Computed values

Li2HgSiS3Se [Cm]
functional: HSE06
⟨d⟩ from the Li site to its 4 NNs: 2.445 Å

Li2InAlS2Se2 [C2]
functional: HSE06
⟨d⟩ from the Li site to its 4 NNs: 2.502 Å

Rb2Li2ThO4 [C2/m]
functional: r2SCAN
⟨d⟩ from the Li site to its 4 NNs: 2.067 Å

Li2ZnSnSTe3 [Cm]
functional: r2SCAN
⟨d⟩ from the Li site to its 4 NNs: 2.662 Å